We ran PBEsol on r2SCAN geometries on dissolved Ta in HfC [Fm-3m] (rich limits set by the pure elements or spontaneous vacancies, ignoring other compounds) (remark: the same calculation in r2SCAN missed its lab check) and found that its equilibrium activation energy for diffusion by the Hf vacancy mechanism, relative to its most stable site (Hf-rich limit) is 14.47 eV and its Q (V_Hf mechanism, equilibrium, C-rich, from the most stable site) is 13.25 eV.
When Mo dissolved in HfB2 [P6/mmm, no. 191] (element-rich limits at μi = μi(pure element) or where a vacancy formation energy reaches zero, other compounds neglected) is calculated with PBEsol on r2SCAN geometries (remark: the same calculation in r2SCAN missed its lab check; may not be converged with the cell's size; this route is in doubt), the equilibrium activation energy for diffusion by the Hf vacancy mechanism, relative to its most stable site (Hf-rich limit) is 11.44 eV and the Q (V_Hf mechanism, equilibrium, B-rich, from the most stable site) is 8.20 eV.